[r2SCAN] FeRu6Ga5 [Cmmm], 99Ru Mössbauer spectrum: mean isomer shift against Ru metal = -0.52 mm/s